First-principles data

Task: estimate the r²SCAN result for Y4NiSb [P21/m].
Answer: number of 4d electrons per yttrium atom in filled states 2.1, yttrium 4d band centre (filled states only, Fermi level at zero) -1.61 eV, number of 3d electrons per nickel atom in filled states 8.8, nickel 3d band centre (filled states only, Fermi level at zero) -2.13 eV, number of 5s electrons per antimony atom in filled states 1.5 and antimony 5s band centre (filled states only, Fermi level at zero) -9.78 eV